When a Co<sub>i</sub> center in 3C-SiC (defect charge +1, spin moment 2 μ<sub>B</sub>, concentration 1·10²⁰ cm⁻³, neglecting scattering by free electrons and holes) is calculated with HSE06 (partly with r2SCAN force constants) + T-matrix and Boltzmann transport (remark: the same calculation in r2SCAN missed its lab check on dopants that give free carriers; the defect's scattering is probably a little low; leaves out scattering by the defect's spin or reorientation; may not be converged in the phonon mesh; from a small supercell, whose images affect the defect strongly), the lattice thermal conductivity at 300 K (with only the defect's force-constant change, as if it had no mass) is 303 W/(m K).
When a Ce<sub>In</sub> center in ZnInGaO<sub>4</sub> [#160] (ordered host, 1×10²⁰ defects per cm³ in charge state +1, excluding free-carrier scattering) is calculated with r2SCAN + T-matrix and Boltzmann transport (remark: this method missed its lab check on dopants that give free carriers; the defect's scattering is probably a little low; the real, disordered material conducts heat much less well), the lattice thermal conductivity at 300 K (perpendicular to c) is 25.0 W/(m K) and the lattice thermal conductivity at 300 K (along c) is 16.3 W/(m K).